Simulation summary

Formula  System  Method  Remark  Result
SiHOC(CF3)(CHC(CF3)(O)) on the (0001) surface of ruthenium  -  r²SCAN+rVV10//rev-vdW-DF2  the same calculation in rev-vdW-DF2 missed its lab check  formation energy (against H2O(g), CH4(g), SiH4(g), HF(g) and H2(g)) 6.28 eV
MoBr adsorbed on Mo(321)  -  optB88-vdW//rev-vdW-DF2  the same calculation in rev-vdW-DF2 missed its lab check; some starts fell apart, so it may be short-lived  formation energy (against Mo(s), HBr(g) and H2(g)) -2.08 eV
substitutional N at the O site in low-density amorphous InGaZnO4 (ρ = 4.75 g/cm³)  threefold O site in the pristine host with Ga at 1.83 Å and In at 2.10 and 2.21 Å, E_F = E_C, ½N2 and ½O2 as references  DD-PBE0  a learned potential made the glass; not checked against measurements, and a related check on crystals missed; a single hole may be bound too weakly; one site in one model  formation energy (charge 0) 4.60 eV
HCO adsorbed on Rh(111) already carrying 3.0 CH2CHCH2 adsorbates per square nanometre  slab cell with a surface area of 1.01 nm²  RPBE//rev-vdW-DF2  the same calculation in rev-vdW-DF2 missed its lab check on clean surfaces  formation energy (against CH4(g), H2O(g) and H2(g)) 2.14 eV